| Compound | Case | Functional | Remark | Result |
|---|---|---|---|---|
| clean Ru(0001) vs. SiOCH modelled as methylated a-SiO2 with 2.8 Si-CH3/nm² and 1.4 OH/nm² | initial uptake of RuO4 after the inhibitor 1,3-dimethylimidazol-2-ylidene (100 Pa; a full layer wherever it stays), 10 Pa precursor partial pressure | transition-state theory on optB88-vdW//r2SCAN+rVV10 (no better than guessing on published processes) | r2SCAN+rVV10 missed its lab check on sticking probabilities; first steps on ideal surfaces, not a film's selectivity; one patch of a glass that a learned potential made; the limits are for a further step that takes 1 s or no time; the slab may have a lower form; this approach missed its lab check on selectivity; uptake on Ru(0001) may be too high; uptake on SiOCH may be too low | lower bound on the base-10 logarithm of the uptake rate on Ru(0001) relative to SiOCH at 150 °C 6.7; upper limit of log10 of the uptake rate on Ru(0001) over that on SiOCH at 150 °C 9.1 |
| cleavage of the CrCl2–O bond in gas-phase CrOCl2 | - | ωB97M-V//ωB97X-D3(BJ) | not checked against measurements; unsure, as CCSD(T) disagrees | BDE at 0 K 4.38 eV |